Within r2SCAN+rVV10, C [Fd-3m] is found to have a ρ of 3.54 g/cm³ and a cohesive energy Ec of 7.64 eV/atom. When C (Fd-3m) is measured, the density is 3.51 g/cm³ (cubic) and the cohesive energy is 713 kJ/mol (diamond, heat of vaporisation).
ZrTaC2 [I41/amd] was studied in r2SCAN, where its magnetic moment equals 0.00 Bohr magnetons per atom.